Computed values

- Ge(100)-(2×1) with the dangling bond of each dimer atom saturated by H, band of the scissor of CH2 bonded to C and N (mixed with the antisymmetric deformation of CH3 bonded to C; 3 modes per cell) at the reacting site after the step Ge-H* + Hf(NEtMe)4 → Ge-Hf(NEtMe)3* + HNEtMe, cell covering 1.3 square nanometres: PBEsol (remark: the product may have lower forms) intensity-weighted mean harmonic frequency 1419 1/cm
- hydroxylated MgO(111), with 13.1 bridging OH per nm², band of the torsion of CH3 bonded to Si (mixed with the motion of the slab's own bonds; 2 modes per cell) at the reacting site after the step O-H* + SiMe3(NMe2) → O-SiMe3* + HNMe2, cell covering 0.9 square nanometres: r2SCAN+rVV10 (remark: such values missed their lab check in r2SCAN+rVV10; the product may have lower forms; less sure, as it couples to atoms that were held) intensity-weighted mean harmonic frequency 311 1/cm
- Cl-covered Si(001)-2×1, band of the umbrella of GeH3 bonded to Ge (one mode per cell) at the reacting site after the step GeH4(g) + Cl* → GeH3* + HCl(g) (at a surface Ge atom next to Si), 2.4 nm² cell: rev-vdW-DF2 (remark: the product may have lower forms) harmonic frequency ω 717 1/cm
- sinoite (disilicon dinitride oxide), H interstitial neighboring the H interstitial (H(i)–H(i)), charge 0, Cs symmetry, local vibrational mode: the only one, mainly a stretch of H-H: RPBE at r2SCAN's lattice harmonic frequency ω 4486 1/cm
- (0001)-oriented α-Al2O3 with a bare surface, band of the symmetric Si-C stretch of CH3 bonded to Si (mixed with the motion of the slab's own bonds; one mode per cell) at the reacting site after the step SiMe3(NMe2) → SiMe3* + NMe2*, cell covering 1.4 square nanometres: rev-vdW-DF2 (remark: such values missed their lab check in r2SCAN+rVV10; the product may have lower forms) harmonic frequency ω 641 1/cm
- β-Si3N4(0001) with 6.0 NH2/nm² and 6.0 NH/nm², band of the symmetric N-H stretch of hydrogen-bonded NH2 bonded to Si (one mode per cell) at the reacting site after the step Mo(CO)6 → Mo(CO)5* + CO, cell covering 1.5 square nanometres: rev-vdW-DF2 (remark: such values missed their lab check in r2SCAN+rVV10; the product may have lower forms) harmonic frequency ω 3404 1/cm
- zinc-blende SiGe, H interstitial neighboring a Sn-for-Ge substitution (H(i)–Sn(Ge)), an ordered alloy, charge -1, C3v symmetry, local vibrational mode: the 4th highest of 4, mostly of atoms other than the defect's H, in a phonon gap: r2SCAN (remark: its lab check passed, but had no case like this; the cell may be too small) harmonic frequency ω 261 1/cm, harmonic wavenumber for ²⁸Si → ³⁰Si substitution at a site 1.61 Å from the H atom of the defect 254 1/cm
- amorphous SiO2 with 4.1 OH/nm², band of the rock of CH3 bonded to N (mixed with the antisymmetric deformation of CH3 bonded to N; the highest in wavenumber of 6 such; one mode per cell) at the reacting site after the step O-H* + SiMe2(NMe2)2 → O-SiMe(NMe2)2* + CH4, cell covering 1.5 square nanometres: r2SCAN+rVV10 (remark: such values missed their lab check in r2SCAN+rVV10; one small patch, and a learned potential made the glass; the product may have lower forms) harmonic frequency ω 1323 1/cm, harmonic frequency of the deuterated isotopologue (D replacing H) 1251 1/cm
- gaseous LuI2⁻, singlet, anion of: lutetium diiodide: ωB97X-D3(BJ) ω_1 (harmonic, 4 modes in ascending order) 17 1/cm, ω_2 (harmonic, 4 modes in ascending order) 18 1/cm, ω_3 (harmonic, 4 modes in ascending order) 122 1/cm, ω_4 (harmonic, 4 modes in ascending order) 181 1/cm
- indium gallium zinc oxide (InGaZnO4) (P2/m), W-for-In substitution neighboring a N-for-O substitution (WIn–NO), Ga and Zn ordered in rows, charge +2, Cs symmetry, local vibrational mode: the only one, mainly a stretch of W-N: r2SCAN (remark: its lab check passed, but had no case like this) harmonic frequency ω 918 1/cm, harmonic frequency ω with nitrogen-15 substituted for the defect's nitrogen-14 atom 891 1/cm
- hydroxylated (-111) face of monoclinic-phase HfO2 with singly coordinated OH at 2.3 nm⁻² and bridging OH at 2.3 nm⁻², band of the antisymmetric Hf-O stretch of O bonded to two Hf (mixed with the skeletal bend at Hf bonded to seven O; one mode per cell) at the reacting site after the step O-H* + Hf(OMe)4 → O-Hf(OMe)3* + MeOH, cell covering 1.3 square nanometres: PBEsol (remark: such values missed their lab check in r2SCAN+rVV10; the product may have lower forms) harmonic frequency ω 690 1/cm
- 4H-carborundum, C self-interstitial neighboring a vanadium-for-Si substitution, 4H polytype, charge -1, C3v symmetry, local vibrational mode: the only one, an asymmetric C-C-V stretch: r2SCAN harmonic frequency ω 1562 1/cm, harmonic LVM frequency (defect carbon as ¹³C instead of ¹²C) 1519 1/cm, harmonic vibrational frequency with carbon-13 substituted for carbon-12 at a neighboring site 1.38 Å from the defect's carbon atom 1546 1/cm
- OH/H-terminated GaAs(110) (one OH on each surface Ga, one H on each surface As), band of the bend of AsH bonded to three Ga (12 modes per cell), cell covering 1.4 square nanometres: rev-vdW-DF2 intensity-weighted mean harmonic frequency 520 1/cm
- AlN(10-10), with one NH2 on each top Al and one H on each top N, band of the N-H stretch of hydrogen-bonded NH bonded to three Al (one mode per cell) at the reacting site after the step N-H* + MoO2Cl2 → N-MoO2Cl* + HCl, 0.9 nm² cell: r2SCAN+rVV10 (remark: the product may have lower forms) harmonic frequency ω 3202 1/cm, harmonic frequency of the deuterated isotopologue (D replacing H) 2339 1/cm
- gaseous HOCO⁻, singlet, anion of: hydroxyformyl radical: ωB97X-D3(BJ) ω_1 (harmonic, 6 modes in ascending order) 589 1/cm, ω_2 (harmonic, 6 modes in ascending order) 657 1/cm, ω_3 (harmonic, 6 modes in ascending order) 749 1/cm, ω_4 (harmonic, 6 modes in ascending order) 1205 1/cm, ω_5 (harmonic, 6 modes in ascending order) 1619 1/cm, ω_6 (harmonic, 6 modes in ascending order) 3591 1/cm
- cubic diamond (carbon), H interstitial neighboring the H interstitial (H(i)–H(i)), charge 0, C3v symmetry, local vibrational mode: the 2nd highest of 3, shared by the defect's H and H: PBEsol at r2SCAN's lattice harmonic frequency ω 3491 1/cm
- zinc-blende aluminium arsenide (F-43m), H interstitial (H(i)), charge -1, C2v symmetry, local vibrational mode: the 3rd highest of 4, a bend or wag of H across its bonds to Al and Al: r2SCAN (remark: the cell may be too small) harmonic frequency ω 801 1/cm, harmonic vibrational frequency (64-site supercell, single k-point) 815 1/cm, harmonic frequency with the defect's H replaced by D 572 1/cm
- wurtzite gallium(III) nitride, F-for-N substitution neighboring a B-for-Ga substitution (FN–BGa), charge +2, Cs symmetry, local vibrational mode: the 3rd highest of 9, mostly of atoms other than the defect's B and F: r2SCAN harmonic frequency ω 809 1/cm
- molybdenite (molybdenum(IV) sulfide) (P63/mmc), Cl-for-S substitution neighboring a C-for-S substitution (ClS–CS), 2H polytype, at the measured lattice, charge -1, C3v symmetry, local vibrational mode: the highest of 2, 2-fold degenerate: PBEsol harmonic frequency ω 643 1/cm
- gaseous BiI3, name: bismuth triiodide: ωB97X-D3(BJ) ω_1 (harmonic, 6 modes in ascending order) 51 1/cm, ω_2 (harmonic, 6 modes in ascending order) 52 1/cm, ω_3 (harmonic, 6 modes in ascending order) 67 1/cm, ω_4 (harmonic, 6 modes in ascending order) 193 1/cm, ω_5 (harmonic, 6 modes in ascending order) 194 1/cm, ω_6 (harmonic, 6 modes in ascending order) 197 1/cm
- gaseous PtO3⁻, doublet, anion of: platinum trioxide: ωB97X-D3(BJ) ω_1 (harmonic, 6 modes in ascending order) 32 1/cm, ω_2 (harmonic, 6 modes in ascending order) 240 1/cm, ω_3 (harmonic, 6 modes in ascending order) 284 1/cm, ω_4 (harmonic, 6 modes in ascending order) 761 1/cm, ω_5 (harmonic, 6 modes in ascending order) 857 1/cm, ω_6 (harmonic, 6 modes in ascending order) 899 1/cm
- monoclinic gallia, H interstitial neighboring a Mg-for-Ga substitution (H(i)–Mg(Ga)), charge 0, at a 6-fold site of Ga, C1 symmetry, local vibrational mode: the highest of 2, mainly a stretch of O-H: PBEsol at r2SCAN's lattice (remark: rough, as the stretch pulls hard on its neighbours) harmonic frequency ω 3053 1/cm
- gaseous GaClBr2, name: dibromochlorogallium: ωB97X-D3(BJ) ω_1 (harmonic, 6 modes in ascending order) 86 1/cm, ω_2 (harmonic, 6 modes in ascending order) 108 1/cm, ω_3 (harmonic, 6 modes in ascending order) 124 1/cm, ω_4 (harmonic, 6 modes in ascending order) 272 1/cm, ω_5 (harmonic, 6 modes in ascending order) 371 1/cm, ω_6 (harmonic, 6 modes in ascending order) 460 1/cm
- c-indium sesquioxide, H interstitial neighboring a Si-for-In substitution (H(i)–Si(In)), charge +2, C1 symmetry, local vibrational mode: the highest of 7, mainly a stretch of O-H: HSE06 at r2SCAN's lattice (remark: rough, as the stretch pulls hard on its neighbours) harmonic frequency ω 3465 1/cm